First-principles data

cubic Ni3Si [No. 221] by PBEsol -> density of states within about 0.4 eV of the Fermi level 0.623 states/eV per atom
cubic MgZrPdZn(110) slab [No. 216], thickness t = 9.2 Å by PET-OMat-S (machine-learned potential) -> surface energy 1.30 J/m²
orthorhombic Ca2Pt2Sn [No. 71] by r²SCAN -> lattice constant a 4.450 Å, lattice constant b 5.738 Å, lattice constant c 8.845 Å, density 8.661 g/cm³, mean distance to the nearest neighbour 2.842 Å, shortest distance between two atoms 2.686 Å
monoclinic CuNiO2(100) slab [No. 12], thickness t = 9.7 Å by TASK -> density of states within about 0.2 eV of the Fermi level 0.284 states/eV per atom, spin polarisation near the Fermi level -28.50 %, largest spin moment on one atom 1.663 μB
hexagonal TaV2(10-10) slab [No. 194], thickness t = 4.4 Å by BEEF-vdW (remark: doubtful: it includes the strain energy of another functional's geometry) -> surface energy 2.92 J/m²
orthorhombic La3Bi2Te(100) slab [No. 71], thickness t = 9.2 Å by optPBE-vdW -> work function 3.41 eV
argyrodite Li6PO5Cl, neutral vacancy on the lithium sublattice (V_Li), 52-atom host supercell by PBEsol -> net spin moment of the cell 1 μB, largest spin moment on one atom 0.462 μB
tetragonal YCuMnGe2 [No. 119] by PBEsol -> density of states within about 0.4 eV of the Fermi level 0.547 states/eV per atom, spin polarisation near the Fermi level -20.17 %, largest spin moment on one atom 2.891 μB
hexagonal PtAg15 [No. 187], neutral vacancy on the silver sublattice (V_Ag) (site 4 of 5), 32-atom host supercell by PBEsol -> mean outward shift of the defect site's first shell of neighbours -0.019 Å, largest shift of a host atom 0.061 Å
Sr2Pb2Sb2O [I4mm] by PBEsol -> formation energy -0.98 eV per atom
monoclinic AgSnAsTe3 [No. 11], aluminum at the tin position (Al_Sn), 1 in every 4 substituted by HSE06 -> theoretical widest gap near the Fermi level 0.674 eV, theoretical gap between filled and empty levels 0.000 eV
AuIn8Bi2, thin (100)-oriented layer, roughly 8 angstroms thick, using the ordered phase's crystallographic axes, outermost indium atoms replaced by tin by v2-sregTM -> work function 4.19 eV
tetragonal Ba12Al2Zn [No. 87] by r2SCAN+SOC -> theoretical band gap 0.00 eV
orthorhombic Fe5CoPt4(110) slab [No. 47], thickness t = 4.3 Å by PBEsol+SOC -> density of states within about 0.2 eV of the Fermi level 0.939 states/eV per atom, largest spin moment on one atom 3.101 μB, largest orbital moment on one atom, in size 0.118 μB
Na2BiSbO4 [C2], Cl substituting for O (3-fold site), 1 in 16 by r²SCAN -> mean distance from the doped site to its 3 nearest neighbours 2.703 Å, change in volume per atom 5.738 %
MnFe2Ge [Fm-3m] by PBEsol -> formation energy -0.17 eV per atom
1T-TiTe2 [P-3m1], Ga substituting for Ti, 1 in 9 by PET-OMat-S (machine-learned potential) (remark: doubtful: it includes the strain energy of another functional's geometry) -> substitution energy 2.10 eV
AlB2-type HfB2 [No. 191], zirconium at the hafnium position (Zr_Hf), 1 in every 8 substituted by MS-PBEl -> density of states within about 0.4 eV of the Fermi level 0.098 states/eV per atom
orthorhombic GeSiCSn [No. 26] by r²SCAN -> lattice constant a 3.743 Å, lattice constant b 6.480 Å, lattice constant c 5.981 Å
tetragonal K6ZnCdH10 [No. 121] by PBEsol -> static dielectric constant 8.8
triclinic Sn3Ge2S5Se5 [No. 1], phosphorus at the sulfur position (P_S) (site 2 of 5), 1 in every 10 substituted by r2SCAN+D3(BJ) -> net spin moment of the cell 0.935 μB, largest spin moment on one atom 0.278 μB
tetragonal ZrAgZn2 [No. 123], aluminum at the zinc position (Al_Zn), 1 in every 16 substituted by r2SCAN+SOC -> substitution energy -0.34 eV
cubic Ir2AuTe4 [No. 227], neutral vacancy on the iridium sublattice (V_Ir), 56-atom host supercell by r2SCAN+SOC -> density of states within about 0.4 eV of the Fermi level 0.384 states/eV per atom
Rh3Sn [P63/mmc], (10-10) surface, 4.8 Å film by LDA (remark: doubtful: it includes the strain energy of another functional's geometry) -> surface energy 1.79 J/m²